DFT results

## Hf0.5Zr0.5O2, polar orthorhombic phase (Pca21), (011)-oriented film, ε = -3% (biaxial), one Hf16Zr16O64 special quasirandom structure, monodomain, x1 along the long cell axis, x3 along P referenced to fluorite
PBEsol results
remark: not checked against measurements
elastic stiffness C44: 80 GPa
elastic stiffness C55: 97 GPa
elastic stiffness C66: 141 GPa

## polar orthorhombic HfO2 (space group 29) with cation-site Tm at 12.5% and compensating O vacancies on 3.12% of the O sublattice, stress-free, one Hf28Tm4O62 SQS, monodomain, 1 = long axis, 3 = polarization direction with fluorite as the nonpolar reference
r2SCAN results
remark: not checked against measurements
elastic stiffness C44: 79 GPa
elastic stiffness C55: 63 GPa
elastic stiffness C66: 105 GPa

## polar orthorhombic (Pca21) HfO2, (111) film at -1% biaxial strain, single domain, axis 1 the long one and 3 along the polarization as counted from fluorite
r2SCAN results
remark: not checked against measurements
elastic stiffness C44: 100 GPa
elastic stiffness C55: 101 GPa
elastic stiffness C66: 144 GPa

## polar orthorhombic HfO2 (space group 29) with cation-site Sc at 6.25% and compensating O vacancies on 1.56% of the O sublattice, (001)-oriented film, ε = -1% (biaxial), one Hf30Sc2O63 special quasirandom structure, monodomain, x1 along the long cell axis, x3 along P referenced to fluorite
LDA results
remark: not checked against measurements
elastic stiffness C44: 90 GPa
elastic stiffness C55: 99 GPa
elastic stiffness C66: 139 GPa

## polar orthorhombic HfO2 (space group 29) with cation-site Dy at 6.25% and compensating O vacancies on 1.56% of the O sublattice, stress-free, one Hf30Dy2O63 SQS, monodomain, 1 = long axis, 3 = polarization direction with fluorite as the nonpolar reference
PBEsol results
remark: not checked against measurements
elastic stiffness C44: 85 GPa
elastic stiffness C55: 80 GPa
elastic stiffness C66: 118 GPa

## polar orthorhombic (Pca21) HfO2 with Mg on 3.12% of the cation sites and compensating vacancies on 1.56% of the O sites, (111) film at +3% biaxial strain, one quasi-random Hf31MgO63 cell, single domain, axis 1 the long one and 3 along the polarization as counted from fluorite
r2SCAN results
remark: not checked against measurements
elastic stiffness C44: 71 GPa
elastic stiffness C55: 26 GPa
elastic stiffness C66: 85 GPa

## polar orthorhombic (Pca21) Hf0.5Zr0.5O2 with Ti on 6.25% of the cation sites, (111) film at +2% biaxial strain, one quasi-random Hf15Zr15Ti2O64 cell, single domain, axis 1 the long one and 3 along the polarization as counted from fluorite
r2SCAN results
remark: not checked against measurements
elastic stiffness C44: 80 GPa
elastic stiffness C55: 39 GPa
elastic stiffness C66: 96 GPa

## polar orthorhombic ZrO2 (space group 29) with cation-site Ca at 3.12% and compensating O vacancies on 1.56% of the O sublattice, (001)-oriented film, ε = +2% (biaxial), one Zr31CaO63 special quasirandom structure, monodomain, x1 along the long cell axis, x3 along P referenced to fluorite
LDA results
remark: not checked against measurements
elastic stiffness C44: 78 GPa
elastic stiffness C55: 72 GPa
elastic stiffness C66: 100 GPa

## polar orthorhombic (Pca21) Hf0.75Zr0.25O2 with uncompensated vacancies on 6.25% of the O sites, stress-free, one quasi-random Hf24Zr8O60 cell, single domain, axis 1 the long one and 3 along the polarization as counted from fluorite
LDA results
remark: not checked against measurements
elastic stiffness C44: 89 GPa
elastic stiffness C55: 95 GPa
elastic stiffness C66: 134 GPa

## polar orthorhombic Hf0.5Zr0.5O2 (space group 29) with cation-site Mg at 3.12% and compensating O vacancies on 1.56% of the O sublattice, (111)-oriented film, ε = +1% (biaxial), one Zr16Hf15MgO63 special quasirandom structure, monodomain, x1 along the long cell axis, x3 along P referenced to fluorite
LDA results
remark: not checked against measurements
elastic stiffness C44: 80 GPa
elastic stiffness C55: 80 GPa
elastic stiffness C66: 117 GPa

## polar orthorhombic Hf0.5Zr0.5O2 (space group 29) with cation-site Gd at 6.25% and compensating O vacancies on 1.56% of the O sublattice, (111)-oriented film, ε = 0% (biaxial), one Hf15Zr15Gd2O63 special quasirandom structure, monodomain, x1 along the long cell axis, x3 along P referenced to fluorite
r2SCAN results
remark: not checked against measurements
elastic stiffness C44: 85 GPa
elastic stiffness C55: 76 GPa
elastic stiffness C66: 112 GPa

## polar orthorhombic Hf0.5Zr0.5O2 (space group 29) with cation-site Sr at 3.12% and compensating O vacancies on 1.56% of the O sublattice, (001)-oriented film, ε = -3% (biaxial), one Zr16Hf15SrO63 special quasirandom structure, monodomain, x1 along the long cell axis, x3 along P referenced to fluorite
r2SCAN+rVV10 results
remark: not checked against measurements
elastic stiffness C44: 95 GPa
elastic stiffness C55: 101 GPa
elastic stiffness C66: 143 GPa

## polar orthorhombic (Pca21) Hf0.5Zr0.5O2 with Gd on 6.25% of the cation sites and F on 3.12% of the anion sites, stress-free, one Hf15Zr15Gd2O62F2 SQS, monodomain, 1 = long axis, 3 = polarization direction with fluorite as the nonpolar reference
PBEsol results
remark: not checked against measurements
elastic stiffness C44: 83 GPa
elastic stiffness C55: 82 GPa
elastic stiffness C66: 118 GPa

## polar orthorhombic (Pca21) Hf0.5Zr0.5O2 with La on 3.12% of the cation sites, Al on 3.12% of the cation sites and compensating vacancies on 1.56% of the O sites, stress-free, one quasi-random Hf15Zr15LaAlO63 cell, single domain, axis 1 the long one and 3 along the polarization as counted from fluorite
r2SCAN results
remark: not checked against measurements
elastic stiffness C44: 89 GPa
elastic stiffness C55: 83 GPa
elastic stiffness C66: 115 GPa

## In- and Nb-codoped o-ZrO2 (Pca2₁), In at 3.12% and Nb at 3.12% of the cation sublattice, stress-free, one Zr30InNbO64 SQS, monodomain, 1 = long axis, 3 = polarization direction with fluorite as the nonpolar reference
PBEsol results
remark: not checked against measurements
elastic stiffness C44: 80 GPa
elastic stiffness C55: 82 GPa
elastic stiffness C66: 118 GPa

## polar orthorhombic HfO2 (space group 29) with cation-site Be at 9.38% and compensating O vacancies on 4.69% of the O sublattice, stress-free, one Hf29Be3O61 SQS, monodomain, 1 = long axis, 3 = polarization direction with fluorite as the nonpolar reference
r2SCAN+rVV10 results
remark: not checked against measurements; the polar phase is strongly distorted; a more distorted form of the stress-free polar phase is lower
elastic stiffness C44: 68 GPa
elastic stiffness C55: 62 GPa
elastic stiffness C66: 87 GPa

## polar orthorhombic Hf0.5Zr0.5O2 (space group 29) with cation-site Mg at 9.38% and compensating O vacancies on 4.69% of the O sublattice, stress-free, one Zr15Hf14Mg3O61 SQS, monodomain, 1 = long axis, 3 = polarization direction with fluorite as the nonpolar reference
r2SCAN+rVV10 results
remark: not checked against measurements
elastic stiffness C44: 67 GPa
elastic stiffness C55: 61 GPa
elastic stiffness C66: 89 GPa

## HfO2 in the polar orthorhombic (Pca2₁) phase with anion-site N (9.38%) and compensating vacancies on 4.69% of the O sites, stress-free Hf32O55N6 cell, monodomain, 1 = long axis, 3 = polarization direction with fluorite as the nonpolar reference
HSE06 results
remark: not checked against measurements; the polar phase is strongly distorted
elastic stiffness C44: 81 GPa
elastic stiffness C55: 70 GPa
elastic stiffness C66: 102 GPa

## polar orthorhombic (Pca21) Hf0.5Zr0.5O2 with Ce on 12.5% of the cation sites, (111) film at +2% biaxial strain, one quasi-random Hf14Zr14Ce4O64 cell, single domain, axis 1 the long one and 3 along the polarization as counted from fluorite
r2SCAN+rVV10 results
remark: not checked against measurements
elastic stiffness C44: 79 GPa
elastic stiffness C55: 64 GPa
elastic stiffness C66: 99 GPa

## La- and Nb-codoped o-HfO2 (Pca2₁), La at 6.25% and Nb at 6.25% of the cation sublattice, (001)-oriented film, ε = -2% (biaxial), one Hf28La2Nb2O64 special quasirandom structure, monodomain, x1 along the long cell axis, x3 along P referenced to fluorite
r2SCAN+rVV10 results
remark: not checked against measurements
elastic stiffness C44: 95 GPa
elastic stiffness C55: 100 GPa
elastic stiffness C66: 146 GPa

## Sc- and Nb-codoped o-HfO2 (Pca2₁), Sc at 3.12% and Nb at 3.12% of the cation sublattice, stress-free, one Hf30ScNbO64 SQS, monodomain, 1 = long axis, 3 = polarization direction with fluorite as the nonpolar reference
r2SCAN results
remark: not checked against measurements
elastic stiffness C44: 95 GPa
elastic stiffness C55: 92 GPa
elastic stiffness C66: 135 GPa

## polar orthorhombic HfO2 (space group 29) with cation-site Sr at 3.12% and compensating O vacancies on 1.56% of the O sublattice, (001)-oriented film, ε = -2% (biaxial), one Hf31SrO63 special quasirandom structure, monodomain, x1 along the long cell axis, x3 along P referenced to fluorite
LDA results
remark: not checked against measurements
elastic stiffness C44: 96 GPa
elastic stiffness C55: 102 GPa
elastic stiffness C66: 143 GPa

## polar orthorhombic (Pca21) HfO2 with Er on 18.8% of the cation sites and compensating vacancies on 4.69% of the O sites, stress-free, one quasi-random Hf26Er6O61 cell, single domain, axis 1 the long one and 3 along the polarization as counted from fluorite
r2SCAN+rVV10 results
remark: not checked against measurements; the polar phase is strongly distorted
elastic stiffness C44: 75 GPa
elastic stiffness C55: 61 GPa
elastic stiffness C66: 85 GPa

## polar orthorhombic Hf0.75Zr0.25O2 (space group 29) with cation-site Al at 12.5% and compensating O vacancies on 3.12% of the O sublattice, stress-free, one Hf21Zr7Al4O62 SQS, monodomain, 1 = long axis, 3 = polarization direction with fluorite as the nonpolar reference
PBEsol results
remark: not checked against measurements
elastic stiffness C44: 75 GPa
elastic stiffness C55: 44 GPa
elastic stiffness C66: 91 GPa

## polar orthorhombic (Pca21) HfO2 with Al on 12.5% of the cation sites and F on 6.25% of the anion sites, stress-free, one quasi-random Hf28Al4O60F4 cell, single domain, axis 1 the long one and 3 along the polarization as counted from fluorite
r2SCAN+rVV10 results
remark: not checked against measurements; a more distorted form of the stress-free polar phase is lower
elastic stiffness C44: 84 GPa
elastic stiffness C55: 64 GPa
elastic stiffness C66: 106 GPa

## polar orthorhombic (Pca21) ZrO2 with Ta on 12.5% of the cation sites and N on 6.25% of the anion sites, stress-free, one Zr28Ta4O60N4 SQS, monodomain, 1 = long axis, 3 = polarization direction with fluorite as the nonpolar reference
r2SCAN results
remark: not checked against measurements
elastic stiffness C44: 86 GPa
elastic stiffness C55: 84 GPa
elastic stiffness C66: 120 GPa

## Zr-substituted Pca2₁ HfO2, 25% of cation sites, stress-free, one Hf24Zr8O64 SQS, monodomain, 1 = long axis, 3 = polarization direction with fluorite as the nonpolar reference
LDA results
remark: not checked against measurements
elastic stiffness C44: 94 GPa
elastic stiffness C55: 100 GPa
elastic stiffness C66: 142 GPa

## polar orthorhombic (Pca21) Hf0.5Zr0.5O2 with Ge on 6.25% of the cation sites and uncompensated vacancies on 3.12% of the O sites, stress-free, one quasi-random Hf15Zr15Ge2O62 cell, single domain, axis 1 the long one and 3 along the polarization as counted from fluorite
LDA results
remark: not checked against measurements
elastic stiffness C44: 82 GPa
elastic stiffness C55: 84 GPa
elastic stiffness C66: 108 GPa

## polar orthorhombic Hf0.5Zr0.5O2 (space group 29) with cation-site Co at 6.25% and compensating O vacancies on 3.12% of the O sublattice, stress-free, one Hf15Zr15Co2O62 SQS, monodomain, 1 = long axis, 3 = polarization direction with fluorite as the nonpolar reference
HSE06 results
remark: not checked against measurements
elastic stiffness C44: 77 GPa
elastic stiffness C55: 73 GPa
elastic stiffness C66: 102 GPa

## polar orthorhombic (Pca21) HfO2 with Y on 12.5% of the cation sites and F on 6.25% of the anion sites, stress-free, one Hf28Y4O60F4 SQS, monodomain, 1 = long axis, 3 = polarization direction with fluorite as the nonpolar reference
r2SCAN results
remark: not checked against measurements
elastic stiffness C44: 87 GPa
elastic stiffness C55: 85 GPa
elastic stiffness C66: 120 GPa

## polar orthorhombic (Pca21) ZrO2 with Al on 6.25% of the cation sites and Ta on 6.25% of the cation sites, (001) film at 0% biaxial strain, one quasi-random Zr28Al2Ta2O64 cell, single domain, axis 1 the long one and 3 along the polarization as counted from fluorite
r2SCAN results
remark: not checked against measurements
elastic stiffness C44: 81 GPa
elastic stiffness C55: 58 GPa
elastic stiffness C66: 104 GPa

## polar orthorhombic (Pca21) HfO2 with Y on 6.25% of the cation sites and compensating vacancies on 1.56% of the O sites, (111) film at 0% biaxial strain, one quasi-random Hf30Y2O63 cell, single domain, axis 1 the long one and 3 along the polarization as counted from fluorite
r2SCAN results
remark: not checked against measurements
elastic stiffness C44: 90 GPa
elastic stiffness C55: 81 GPa
elastic stiffness C66: 121 GPa